{"formula": "the gas-phase dissociative electron attachment e⁻ + CoClBr → CoBr⁻ + Cl", "xc": "B2GP-PLYP-D3(BJ)//ωB97X-D3(BJ)", "remark": "not checked against measurements; a ground state's spin is unsure", "0 K thermochemical limit for the reaction [eV]": 2.83}